Relaxed structures from a DFT study of a Si vacancy near the interface of HfO2/SiO2 on Si(001)

They can include metastable forms and reference structures, such as a clean host or a free molecule. Learned potentials proposed many of the starting structures, and made any amorphous part.

A periodic cell (H4Hf33O130Si121), relaxed in r2SCAN:
288
Lattice="10.8885 0 0 0 10.8885 0 1.0762 -0.3654 37.9438" pbc="T T T"
O 2.873 2.72 0.153
O 8.32 8.122 0.211
Si 4.04 3.859 0.297
Si 9.472 9.27 0.282
Si 1.604 1.733 0.432
Si 1.991 7.047 0.397
Si 4.101 9.382 0.442
Si 7.227 6.963 0.523
Si 7.516 1.812 0.587
Si 9.19 3.593 0.635
Si 2.835 0.049 1.646
Si 0.23 8.142 1.595
Si 8.484 0.022 1.724
Si 5.682 2.804 1.676
Si 3.032 5.468 1.734
Si 5.636 8.176 1.755
Si 0.116 2.773 1.868
Si 8.345 5.397 1.859
Si 4.277 1.396 2.996
Si 1.541 9.514 3.036
Si 1.564 4.176 3.091
Si 9.798 6.805 3.112
Si 7.036 9.559 3.054
Si 9.788 1.298 3.195
Si 6.927 4.129 3.194
Si 4.343 6.801 3.156
Si 5.637 0.021 4.378
Si 8.36 2.719 4.442
Si 2.924 2.758 4.392
Si 2.932 8.178 4.446
Si 0.3 5.507 4.545
Si 8.332 8.156 4.461
Si 0.248 10.829 4.497
Si 5.628 5.476 4.589
Si 7.011 1.333 5.756
Si 1.577 1.401 5.769
Si 9.72 4.123 5.784
Si 9.75 9.47 5.806
Si 4.292 9.568 5.792
Si 4.254 4.072 5.854
Si 1.737 6.802 5.958
Si 6.903 6.88 5.962
Si 8.377 -0.018 7.103
Si 2.931 0.063 7.123
Si 5.656 2.674 7.104
Si 11.078 2.74 7.121
Si 8.352 5.47 7.171
Si 0.237 8.133 7.171
Si 3.137 5.42 7.438
Si 5.442 8.247 7.386
Si 9.708 1.36 8.448
Si 4.309 1.375 8.515
Si 1.561 4.077 8.494
Si 6.955 4.069 8.454
Si 9.739 6.803 8.532
Si 1.601 9.541 8.453
Si 7.014 9.573 8.494
Si 5.369 5.395 9.604
Si 3.184 8.206 9.597
Si 11.039 -0.047 9.809
Si 2.911 2.726 9.84
Si 8.341 2.72 9.838
Si 8.318 8.155 9.844
Si 5.719 0.063 9.867
Si 11.122 5.447 9.859
Si 1.732 6.846 11.039
Si 6.808 6.769 11.031
Si 1.52 1.34 11.071
Si 4.372 9.539 11.137
Si 4.283 4.07 11.22
Si 9.681 4.1 11.16
Si 9.689 9.5 11.223
Si 7.047 1.373 11.28
Si 2.937 0.045 12.37
Si 11.038 2.655 12.418
Si 8.232 5.453 12.449
Si 2.965 5.514 12.546
Si 11.166 8.148 12.459
Si 5.668 2.721 12.623
Si 5.661 8.157 12.568
Si 8.337 -0.06 12.67
Si 1.519 4.054 13.671
Si 1.651 9.572 13.721
Si 9.692 6.804 13.776
Si 4.262 1.294 13.879
Si 9.771 1.314 13.909
Si 6.987 4.12 13.981
Si 4.247 6.909 14.012
Si 6.991 9.456 14.1
Si 2.616 2.519 15.025
Si 10.881 5.192 14.982
Si 0.551 0.176 15.137
Si 8.702 2.966 15.151
Si 3.271 8.759 15.197
Si 5.088 10.385 15.192
Si 5.852 5.765 15.281
Si 8.258 7.837 15.395
O 1.561 1.388 15.563
O 9.813 4.092 15.627
O 7.092 6.741 15.711
H 0.733 5.895 16.056
O 3.055 3.32 16.372
O 8.148 2.204 16.486
O 11.209 10.253 16.548
H 5.381 -0.07 16.589
O 5.128 5.425 16.703
O 2.498 8.655 16.674
O 8.943 8.082 16.882
Si 1.292 9.367 17.522
Si 2.583 3.389 17.921
O 6.461 3.552 17.89
Si 7.85 2.725 17.99
O 1.06 3.99 18.032
O 10.03 5.92 17.973
Si 5.308 4.662 18.108
Si 9.79 7.512 18.159
O 11.228 8.252 18.206
O 2.664 1.91 18.548
O 9.219 3.479 18.467
O 3.814 4.226 18.6
Si 10.498 4.499 18.62
O 1.967 10.27 18.684
O 7.458 1.507 18.953
O 5.935 5.583 19.285
Si 2.063 0.774 19.512
O 9.007 7.766 19.592
O 11.447 1.284 19.881
O 6.656 10.091 19.979
O 10.725 4.735 20.194
Si 7.526 0.564 20.251
O 9.12 0.269 20.445
Si 6.386 5.198 20.797
O 2.929 0.606 20.863
Si 10.386 1.045 21.052
O 7.832 4.541 21.064
Si 9.2 8.006 21.193
Hf 5.997 8.815 21.31
O 5.286 4.167 21.434
O 6.382 6.672 21.5
O 7.066 1.236 21.639
O 10.375 8.96 21.568
O 3.259 5.773 21.664
Hf 9.723 4.481 21.812
O 10.032 2.432 21.894
O 4.146 8.248 21.879
O 9.319 6.592 22.046
O 7.863 8.585 22.03
O 2.852 3.16 22.168
Si 3.893 4.38 22.194
O 1.551 7.705 22.154
O 11.039 0.291 22.334
Si 3.017 7.199 22.371
O 5.396 10.292 22.576
Hf 3.146 1.05 22.779
O 11.293 4.827 23.139
Hf 0.691 9.245 23.117
Hf 7.588 6.651 23.319
O 2.583 9.972 23.282
Hf 6.578 0.868 23.531
O 4.899 1.97 23.582
O 1.59 1.827 23.729
O 6.474 5.027 23.82
O 3.844 4.616 23.852
O 8.863 4.882 23.938
Hf 10.436 1.555 23.955
O 8.409 1.998 24.002
O 3.351 7.224 24.046
O 5.885 7.633 24.031
Hf 4.439 9.211 24.127
Hf 1.847 3.843 24.171
Hf 10.431 6.045 24.732
O 11.462 7.843 24.659
O 10.639 10.62 24.736
O 8.731 7.464 24.779
O 6.222 10.165 24.892
Hf 7.506 3.624 25.013
Hf 5.044 5.942 24.985
O 3.716 0.347 25.061
O 11 3.086 25.258
O 6.582 1.69 25.541
O 1.381 5.494 25.463
Hf 4.542 2.212 25.72
O 2.717 3.025 25.898
O 5.589 4.027 25.93
Hf 2.157 7.33 26.012
O 3.718 8.785 26.03
O 6.7 6.29 26.327
O 3.761 6.037 26.509
O 8.608 9.782 26.521
O 9.79 6.009 26.607
Hf 6.824 -0.23 26.757
Hf 8.302 7.599 26.78
Hf 10.527 10.436 26.792
O 1.46 0.79 26.857
O 7.996 3.771 26.907
O 1.284 9.134 26.872
Hf 3.024 10.486 26.909
O 9.928 1.468 27.041
Hf 0.941 2.729 27.16
O 4.693 0.905 27.354
O 6.5 8.836 27.565
Hf 6.511 4.93 27.895
O 9.976 7.956 28.022
O 1.942 6.914 28.071
O 7.266 1.15 28.191
O 10.391 3.929 28.206
O 2.244 3.803 28.323
Hf 8.878 2.51 28.384
O 4.908 3.683 28.459
Hf 3.38 5.486 28.498
O 8.025 6.187 28.55
Hf 9.958 5.87 28.755
O 5.225 6.406 28.851
O 2.776 9.73 28.873
O 10.623 10.346 28.878
Hf 0.835 8.525 28.983
Hf 5.599 1.893 29.211
O 0.925 1.882 29.357
O 7.301 3.486 29.411
Hf 5.769 8.344 29.398
O 5.41 10.501 29.669
O 3.729 1.521 29.903
O 11.069 6.952 30.119
Hf 2.358 2.985 30.207
O 9.277 1.891 30.277
O 2.906 5.128 30.386
O 7.379 8.216 30.386
Hf 3.606 10.376 30.53
Hf 10.9 0.503 30.592
O 9.541 4.675 30.75
O 4.411 8.486 30.902
O 0.923 9.374 30.893
O 5.853 2.516 31.247
Hf 7.93 3.257 31.404
O 1.945 0.869 31.615
O 1.061 3.702 31.662
Si 10.581 4.516 31.968
Si 7.714 8.415 31.954
O 3.508 3.397 32.075
O 7.083 4.937 32.105
O 9.177 7.854 32.21
Hf 11.168 7.882 32.152
O 9.885 0.107 32.287
O 2.4 7.225 32.27
O 7.468 9.963 32.33
Si 4.833 2.611 32.523
Hf 2.519 5.197 32.471
O 7.812 1.72 32.637
O 11.24 5.828 32.629
O 3.209 9.849 32.709
O 6.51 7.6 32.778
Si 8.413 0.261 32.936
O 4.258 1.129 32.892
Si 2.744 0.486 33.004
O 4.731 5.957 32.96
Hf 4.059 7.965 32.973
O 9.77 3.6 33.075
Si 6.381 5.948 33.119
O 5.437 3.324 33.861
O 11.188 8.727 33.947
O 1.925 0.786 34.328
O 2.443 5.209 34.433
O 7.184 5.847 34.539
O 8.268 0.084 34.561
Si 9.987 3.448 34.737
O 3.417 7.626 34.831
O 11.507 2.888 35.09
O 3.484 2.544 35.344
O 8.785 2.529 35.267
O 9.648 4.926 35.284
O 9.253 7.475 35.27
Si 5.11 2.805 35.39
Si 10.753 8.143 35.381
O 6.198 1.58 35.533
Si 1.955 1.959 35.46
Si 8.49 6.062 35.498
Si 2.443 6.461 35.456
Si 7.812 1.259 35.574
O 11.821 6.983 35.737
O 5.434 3.812 36.634
O 10.818 9.22 36.629
O 1.866 1.269 36.926
O 2.861 5.899 36.926
O 7.895 5.968 37.009
O 8.155 0.81 37.078
H 10.733 3.668 37.247
H 5.823 9.583 37.169
O 4.068 7.903 37.916

A periodic cell (H4Hf33O130Si121, charge +1, net moment 1 μB), relaxed in r2SCAN:
288
Lattice="10.8885 0 0 0 10.8885 0 1.0762 -0.3654 37.9438" pbc="T T T"
O 2.821 2.714 0.172
O 8.278 8.105 0.232
Si 4.003 3.838 0.28
Si 9.428 9.253 0.252
Si 1.551 1.722 0.41
Si 1.982 7.035 0.355
Si 4.078 9.386 0.441
Si 7.166 6.955 0.5
Si 7.467 1.789 0.57
Si 9.109 3.591 0.641
Si 0.211 8.115 1.535
Si 2.793 0.05 1.642
Si 8.449 0.006 1.706
Si 5.63 2.77 1.674
Si 2.999 5.451 1.715
Si 0.056 2.762 1.843
Si 5.597 8.171 1.763
Si 8.213 5.37 1.879
Si 4.237 1.385 3.005
Si 9.742 6.793 2.997
Si 1.482 9.501 2.992
Si 7.005 9.562 3.04
Si 1.532 4.14 3.053
Si 4.303 6.772 3.146
Si 9.74 1.29 3.179
Si 6.798 4.092 3.246
Si 5.604 0.02 4.385
Si 2.876 2.744 4.419
Si 8.304 2.701 4.443
Si 0.185 5.454 4.439
Si 8.361 8.143 4.378
Si 2.901 8.17 4.41
Si 0.214 10.81 4.468
Si 5.468 5.439 4.684
Si 1.47 6.875 5.731
Si 1.571 1.321 5.76
Si 6.944 1.363 5.777
Si 9.71 4.066 5.769
Si 7.017 6.806 5.809
Si 4.281 9.533 5.769
Si 9.707 9.485 5.773
Si 3.984 4.092 6.036
Si 2.953 0.015 7.148
Si 8.376 0.022 7.125
Si 0.254 2.732 7.09
Si 5.684 8.206 7.137
Si 5.594 2.743 7.166
Si 8.389 5.439 7.152
Si 0.205 8.162 7.193
Si 1.822 4.147 8.165
Si 4.343 1.336 8.533
Si 9.753 1.387 8.462
Si 7.005 4.078 8.491
Si 9.76 6.783 8.521
Si 4.349 6.855 8.494
Si 1.589 9.536 8.497
Si 7.071 9.546 8.498
Si 0.389 5.433 9.706
Si 11.081 -0.003 9.817
Si 8.384 2.721 9.834
Si 3.007 2.821 9.759
Si 5.671 5.458 9.846
Si 2.979 8.189 9.844
Si 5.744 0.01 9.871
Si 8.404 8.169 9.872
Si 1.596 1.422 11.02
Si 9.798 4.104 11.087
Si 4.347 4.113 11.246
Si 1.629 6.808 11.173
Si 7.024 6.823 11.213
Si 4.396 9.538 11.192
Si 7.07 1.368 11.272
Si 9.739 9.542 11.25
Si 3.008 0.122 12.365
Si 11.101 2.673 12.399
Si 8.43 5.469 12.514
Si 11.15 8.167 12.542
Si 5.717 2.74 12.633
Si 2.998 5.517 12.587
Si 5.715 8.181 12.63
Si 8.364 -0.034 12.684
Si 1.559 4.05 13.694
Si 1.707 9.62 13.695
Si 4.318 1.331 13.914
Si 9.822 1.34 13.896
Si 9.777 6.826 13.915
Si 7.077 4.134 13.977
Si 4.282 6.921 14.036
Si 7.035 9.492 14.147
Si 0.587 0.181 15.131
Si 2.651 2.525 15.054
Si 10.974 5.191 15.066
Si 8.763 2.971 15.175
Si 3.305 8.788 15.198
Si 5.125 10.415 15.225
Si 5.89 5.764 15.286
Si 8.276 7.855 15.45
O 1.608 1.376 15.573
O 9.877 4.09 15.655
O 7.093 6.771 15.73
H 0.878 5.817 16.145
O 3.058 3.342 16.39
O 8.199 2.191 16.49
O 11.212 10.241 16.52
H 5.396 -0.036 16.624
O 2.503 8.665 16.649
O 5.151 5.393 16.685
O 8.937 8.107 16.932
Si 1.298 9.371 17.513
Si 2.597 3.397 17.947
O 6.483 3.535 17.86
Si 7.873 2.713 17.995
O 10.046 5.922 17.964
O 1.075 3.995 18.06
Si 5.334 4.645 18.104
Si 9.806 7.511 18.187
O 11.246 8.252 18.2
O 9.233 3.481 18.473
O 2.683 1.913 18.553
O 3.839 4.228 18.608
Si 10.507 4.506 18.638
O 1.978 10.282 18.657
O 7.467 1.497 18.948
O 5.971 5.567 19.27
Si 2.073 0.774 19.511
O 9.023 7.752 19.611
O 0.566 1.282 19.869
O 6.666 10.078 19.97
Si 7.536 0.548 20.247
O 10.723 4.757 20.206
O 9.132 0.26 20.432
Si 6.391 5.192 20.796
O 2.936 0.59 20.857
Si 10.395 1.039 21.044
O 7.833 4.531 21.068
Si 9.2 8 21.213
Hf 5.995 8.81 21.307
O 5.28 4.164 21.419
O 6.382 6.667 21.491
O 7.075 1.22 21.633
O 10.369 8.963 21.575
O 3.25 5.765 21.654
Hf 9.719 4.473 21.823
O 10.034 2.426 21.882
O 4.145 8.237 21.869
O 7.858 8.578 22.037
O 9.319 6.587 22.061
O 1.547 7.703 22.143
O 2.849 3.149 22.154
Si 3.887 4.372 22.182
O 11.054 0.291 22.323
Si 3.012 7.192 22.362
O 5.392 10.285 22.568
Hf 3.143 1.044 22.776
O 11.291 4.823 23.137
Hf 0.693 9.24 23.116
Hf 7.579 6.645 23.32
O 2.585 9.964 23.276
Hf 6.576 0.86 23.525
O 4.896 1.963 23.573
O 1.59 1.825 23.727
O 3.839 4.606 23.84
O 6.468 5.018 23.813
Hf 10.434 1.549 23.944
O 8.858 4.872 23.936
O 8.406 1.992 23.994
O 3.344 7.215 24.038
O 5.878 7.624 24.026
Hf 4.435 9.203 24.12
Hf 1.844 3.838 24.168
Hf 10.425 6.039 24.728
O 11.457 7.835 24.652
O 10.632 10.614 24.724
O 8.724 7.456 24.778
O 6.214 10.157 24.884
Hf 7.5 3.615 25.007
Hf 5.035 5.932 24.977
O 3.708 0.344 25.053
O 10.992 3.08 25.249
O 6.576 1.681 25.535
O 1.373 5.487 25.462
Hf 4.535 2.207 25.712
O 2.71 3.02 25.894
O 5.582 4.02 25.924
Hf 2.15 7.324 26.004
O 3.709 8.78 26.022
O 6.689 6.282 26.32
O 3.753 6.03 26.502
O 8.6 9.773 26.512
O 9.779 5.998 26.602
Hf 6.818 -0.239 26.747
O 1.448 0.784 26.848
Hf 8.291 7.591 26.775
Hf 10.517 10.431 26.779
O 7.985 3.762 26.904
O 1.272 9.127 26.862
Hf 3.014 10.482 26.897
O 9.915 1.461 27.03
Hf 0.926 2.723 27.147
O 4.68 0.902 27.348
O 6.491 8.826 27.556
Hf 6.497 4.922 27.884
O 9.963 7.944 28.016
O 1.93 6.906 28.064
O 7.253 1.138 28.186
O 10.377 3.918 28.203
O 2.227 3.793 28.316
Hf 8.863 2.499 28.374
O 4.891 3.675 28.45
Hf 3.367 5.475 28.485
O 8.012 6.175 28.545
Hf 9.943 5.859 28.743
O 5.21 6.396 28.844
O 2.761 9.721 28.861
O 10.608 10.336 28.866
Hf 0.822 8.516 28.969
Hf 5.581 1.883 29.195
O 0.905 1.87 29.35
O 7.281 3.47 29.403
Hf 5.753 8.335 29.383
O 5.391 10.489 29.657
O 3.712 1.511 29.898
O 11.052 6.942 30.114
Hf 2.338 2.972 30.194
O 9.255 1.877 30.273
O 2.886 5.12 30.376
O 7.362 8.209 30.374
Hf 3.587 10.366 30.514
Hf 10.879 0.491 30.578
O 9.516 4.659 30.75
O 4.393 8.476 30.893
O 0.906 9.365 30.881
O 5.836 2.497 31.242
Hf 7.908 3.241 31.389
O 1.925 0.861 31.604
O 1.041 3.692 31.655
Si 7.692 8.406 31.942
Si 10.56 4.503 31.963
O 3.487 3.387 32.066
O 7.059 4.92 32.097
Hf 11.143 7.868 32.125
O 9.153 7.845 32.209
O 9.866 0.09 32.28
O 2.375 7.217 32.257
O 7.443 9.953 32.325
Hf 2.496 5.189 32.446
Si 4.811 2.6 32.51
O 7.797 1.712 32.643
O 11.216 5.817 32.623
O 3.19 9.841 32.703
O 6.486 7.588 32.764
Si 8.395 0.248 32.924
O 4.233 1.125 32.902
O 4.704 5.946 32.947
Hf 4.038 7.957 32.947
Si 2.722 0.477 32.99
O 9.755 3.587 33.077
Si 6.353 5.937 33.098
O 5.409 3.316 33.854
O 11.173 8.704 33.935
O 1.894 0.781 34.312
O 2.411 5.194 34.419
O 7.151 5.836 34.527
O 8.251 0.068 34.555
Si 9.958 3.437 34.731
O 3.393 7.62 34.818
O 11.475 2.881 35.111
O 8.761 2.517 35.277
O 9.614 4.91 35.291
O 9.229 7.458 35.27
Si 1.924 1.948 35.443
O 3.456 2.53 35.357
Si 5.082 2.787 35.37
Si 2.422 6.452 35.426
Si 10.731 8.121 35.358
O 6.168 1.563 35.524
Si 8.456 6.049 35.477
Si 7.783 1.245 35.553
O 11.805 6.976 35.754
O 5.408 3.784 36.632
O 10.771 9.205 36.612
O 1.829 1.247 36.911
O 2.862 5.883 36.897
O 7.848 5.965 36.993
O 8.106 0.793 37.07
H 5.82 9.595 37.187
H 10.636 3.733 37.273
O 4.058 7.901 37.911

A periodic cell (H4Hf33O130Si121, charge +1, net moment 1 μB), relaxed in r2SCAN:
288
Lattice="10.8885 0 0 0 10.8885 0 1.0762 -0.3654 37.9438" pbc="T T T"
O 2.847 2.73 0.168
O 8.307 8.116 0.221
Si 4.029 3.852 0.281
Si 9.456 9.266 0.255
Si 1.582 1.732 0.411
Si 1.992 7.037 0.368
Si 4.097 9.388 0.421
Si 7.192 6.967 0.488
Si 7.505 1.795 0.561
Si 9.177 3.579 0.607
Si 0.23 8.141 1.543
Si 2.819 0.055 1.618
Si 8.477 0.016 1.714
Si 5.667 2.777 1.655
Si 3.017 5.453 1.724
Si 5.627 8.191 1.746
Si 8.297 5.382 1.8
Si 0.093 2.758 1.858
Si 4.264 1.381 2.986
Si 9.769 6.79 3.004
Si 1.522 9.525 2.992
Si 1.552 4.143 3.08
Si 4.327 6.802 3.123
Si 7.027 9.573 3.051
Si 9.774 1.29 3.196
Si 6.915 4.102 3.16
Si 5.619 0.025 4.391
Si 2.918 2.728 4.409
Si 8.338 2.704 4.445
Si 0.202 5.481 4.443
Si 2.901 8.187 4.39
Si 8.386 8.161 4.388
Si 5.624 5.467 4.536
Si 0.252 10.825 4.494
Si 1.591 1.335 5.817
Si 6.971 1.363 5.785
Si 4.243 4.096 5.824
Si 9.722 4.085 5.777
Si 1.557 6.841 5.78
Si 7.023 6.826 5.82
Si 4.271 9.538 5.769
Si 9.732 9.501 5.801
Si 8.358 -0.006 7.117
Si 0.208 2.718 7.138
Si 5.618 2.728 7.147
Si 2.947 -0.039 7.224
Si 8.369 5.443 7.165
Si 2.887 5.502 7.178
Si 11.086 8.132 7.185
Si 5.624 8.206 7.182
Si 4.304 1.377 8.535
Si 9.712 1.355 8.472
Si 1.548 4.105 8.497
Si 6.976 4.088 8.495
Si 4.272 6.824 8.544
Si 9.714 6.794 8.538
Si 1.532 9.474 8.549
Si 7.031 9.55 8.511
Si 2.949 2.788 9.842
Si 5.709 0.043 9.862
Si 11.053 -0.036 9.871
Si 8.343 2.714 9.88
Si 11.082 5.439 9.872
Si 5.632 5.467 9.908
Si 8.361 8.177 9.885
Si 1.562 1.383 11.078
Si 1.578 6.864 11.094
Si 9.682 4.088 11.207
Si 7 6.819 11.245
Si 4.409 9.543 11.166
Si 7.025 1.37 11.299
Si 4.308 4.103 11.284
Si 9.683 9.54 11.284
Si 2.957 0.043 12.366
Si 11.067 2.665 12.44
Si 2.97 5.586 12.541
Si 11.132 8.183 12.541
Si 8.345 5.458 12.595
Si 5.679 8.187 12.631
Si 8.317 -0.029 12.709
Si 5.671 2.731 12.671
Si 1.536 4.094 13.669
Si 1.67 9.601 13.743
Si 4.269 1.291 13.905
Si 9.782 1.331 13.925
Si 9.751 6.826 13.919
Si 7.011 4.117 14.045
Si 4.248 6.935 14.04
Si 6.997 9.498 14.168
Si 2.623 2.545 15.036
Si 10.95 5.198 15.074
Si 0.557 0.194 15.157
Si 8.736 2.968 15.205
Si 3.277 8.781 15.232
Si 5.847 5.772 15.313
Si 5.09 10.412 15.25
Si 8.253 7.859 15.461
O 1.545 1.431 15.556
O 9.859 4.089 15.658
O 7.072 6.769 15.728
H 0.858 5.816 16.155
O 3.043 3.351 16.377
O 8.198 2.181 16.526
H 5.361 -0.022 16.643
O 11.218 10.268 16.559
O 5.104 5.446 16.72
O 2.488 8.659 16.689
O 8.914 8.104 16.944
Si 1.287 9.376 17.549
O 6.484 3.579 17.832
Si 2.586 3.391 17.94
Si 7.857 2.736 18.017
O 10.036 5.926 17.972
O 1.066 3.993 18.062
Si 5.317 4.664 18.118
Si 9.786 7.513 18.2
O 11.221 8.26 18.217
O 2.671 1.899 18.529
O 9.224 3.492 18.492
O 3.83 4.21 18.611
Si 10.503 4.513 18.65
O 1.968 10.275 18.7
O 7.416 1.544 18.984
O 5.951 5.575 19.29
Si 2.074 0.784 19.526
O 9.001 7.753 19.621
O 0.574 1.307 19.888
O 6.664 10.096 19.981
O 10.727 4.77 20.215
Si 7.529 0.569 20.261
O 9.132 0.292 20.407
Si 6.389 5.205 20.812
O 2.948 0.617 20.865
Si 10.389 1.059 21.049
O 7.834 4.546 21.072
Si 9.197 8.012 21.221
Hf 5.996 8.828 21.322
O 5.284 4.175 21.438
O 6.386 6.683 21.501
O 10.373 8.973 21.564
O 7.089 1.224 21.66
O 3.255 5.778 21.661
Hf 9.719 4.488 21.833
O 10.029 2.443 21.891
O 4.144 8.252 21.869
O 7.861 8.597 22.049
O 9.319 6.602 22.072
O 1.548 7.715 22.146
O 2.853 3.163 22.168
Si 3.889 4.387 22.197
O 11.032 0.299 22.33
Si 3.013 7.206 22.367
O 5.385 10.304 22.581
Hf 3.152 1.057 22.79
O 11.293 4.835 23.144
Hf 0.69 9.252 23.117
Hf 7.581 6.662 23.333
O 2.58 9.978 23.279
Hf 6.578 0.869 23.547
O 4.902 1.98 23.589
O 1.588 1.832 23.728
O 6.47 5.034 23.819
O 3.838 4.624 23.852
O 8.86 4.885 23.943
Hf 10.433 1.559 23.956
O 8.408 2.005 24.009
O 3.345 7.232 24.042
O 5.878 7.641 24.032
Hf 4.431 9.218 24.131
Hf 1.845 3.847 24.175
Hf 10.428 6.051 24.736
O 11.46 7.847 24.655
O 10.634 10.622 24.731
O 8.728 7.471 24.788
O 6.216 10.166 24.896
Hf 7.501 3.629 25.014
Hf 5.038 5.947 24.985
O 3.712 0.354 25.056
O 10.997 3.091 25.257
O 1.377 5.498 25.467
O 6.58 1.691 25.551
Hf 4.539 2.219 25.727
O 2.713 3.028 25.899
O 5.585 4.032 25.928
Hf 2.152 7.335 26.009
O 3.711 8.791 26.03
O 6.695 6.292 26.324
O 3.756 6.043 26.508
O 8.601 9.785 26.523
O 9.785 6.01 26.609
Hf 6.818 -0.231 26.762
Hf 8.295 7.603 26.786
Hf 10.519 10.44 26.787
O 1.452 0.794 26.852
O 7.99 3.774 26.909
O 1.275 9.136 26.868
Hf 3.016 10.492 26.906
O 9.92 1.471 27.035
Hf 0.932 2.733 27.156
O 4.685 0.906 27.355
O 6.495 8.831 27.563
Hf 6.502 4.932 27.892
O 9.967 7.956 28.024
O 1.934 6.916 28.07
O 7.26 1.146 28.196
O 10.383 3.929 28.207
O 2.235 3.803 28.322
Hf 8.869 2.51 28.379
O 4.898 3.679 28.451
Hf 3.37 5.487 28.491
O 8.017 6.185 28.551
Hf 9.949 5.87 28.752
O 5.216 6.403 28.85
O 2.766 9.731 28.866
O 10.614 10.348 28.873
Hf 0.828 8.527 28.976
Hf 5.589 1.892 29.204
O 0.916 1.881 29.354
O 7.289 3.483 29.407
Hf 5.76 8.342 29.392
O 5.398 10.495 29.661
O 3.721 1.52 29.904
O 11.06 6.953 30.12
Hf 2.349 2.983 30.202
O 9.267 1.891 30.277
O 2.897 5.128 30.382
O 7.372 8.216 30.377
Hf 3.595 10.374 30.521
Hf 10.89 0.503 30.584
O 9.528 4.674 30.751
O 4.399 8.483 30.897
O 0.918 9.376 30.886
O 5.846 2.508 31.245
Hf 7.919 3.254 31.393
O 1.935 0.871 31.611
O 1.05 3.703 31.66
Si 7.702 8.418 31.944
Si 10.571 4.516 31.965
O 3.498 3.396 32.074
O 7.065 4.935 32.087
Hf 11.155 7.88 32.133
O 9.164 7.859 32.213
O 9.875 0.102 32.281
O 2.386 7.226 32.265
O 7.452 9.966 32.32
Si 4.823 2.609 32.515
Hf 2.508 5.199 32.456
O 7.806 1.724 32.643
O 11.227 5.829 32.628
O 3.201 9.85 32.707
O 6.495 7.601 32.766
Si 8.403 0.259 32.923
O 4.247 1.132 32.902
Si 2.735 0.486 32.996
O 4.715 5.956 32.95
Hf 4.048 7.967 32.957
O 9.76 3.603 33.078
Si 6.365 5.949 33.095
O 5.429 3.323 33.856
O 11.19 8.722 33.938
O 1.913 0.787 34.322
O 2.425 5.205 34.426
O 7.173 5.844 34.516
O 8.259 0.075 34.552
Si 9.973 3.448 34.732
O 3.409 7.627 34.827
O 11.496 2.892 35.092
O 8.78 2.522 35.276
O 9.629 4.919 35.298
O 9.248 7.471 35.262
Si 1.943 1.963 35.444
O 3.476 2.543 35.355
Si 5.103 2.8 35.376
Si 2.434 6.461 35.437
Si 10.748 8.139 35.362
O 6.19 1.576 35.536
Si 8.473 6.064 35.472
Si 7.804 1.25 35.557
O 11.818 6.991 35.754
O 5.427 3.803 36.631
O 10.79 9.225 36.613
O 1.847 1.271 36.916
O 2.863 5.887 36.908
O 7.851 5.994 36.98
O 8.144 0.784 37.065
H 10.751 3.648 37.231
H 5.819 9.59 37.153
O 4.085 7.886 37.914
